DFT results

The point defect Cd_Al (7-fold site) in SrY2Ag2Al7 in R-3m (site fraction 1/28) was studied in DFT-HSE06 (remark: doubtful: it includes the strain energy of another functional's geometry), where its substitutional energy equals 0.5 eV.
The point defect Nb_Ta (site 4 of 5) in Ta7Mo in Pmmm (site fraction 1/28) was studied in DFT-PBEsol, where its substitutional energy equals 0.0 eV.
Mo substituting for V in VSiSb in P4/nmm (1 in 8) was studied in TPSS (remark: doubtful: it includes the strain energy of another functional's geometry), where its substitutional energy equals 0.3 eV.
The point defect Sn_Tl in PdTl2F6 in Fm-3m (site fraction 1/8) was studied in DFT-r2SCAN, where its substitutional energy equals -0.3 eV.
Within DFT-r2SCAN, the point defect P_C in CV2 in P-3m1 (site fraction 1/9) is found to have a substitutional energy of 1.9 eV.
The point defect Ag_Cu in CuHg2GaTe4 in I-42m (site fraction 1/4) was studied in PET-OMat-S (machine-learned potential), where its substitutional energy equals -0.1 eV.
Within SevenNet-l3i5+D3(BJ) (machine-learned potential), K substituting for Cs in Cs2ThCl6 in Fm-3m (1 in 8) is found to have a substitutional energy of 0.4 eV.
Within DFT-PBEsol, the point defect Ge_In (next to 2 As and 2 P) in In3PAsSb in P-4m2 (site fraction 1/12) (remark: doubtful) is found to have a substitutional energy of 0.9 eV.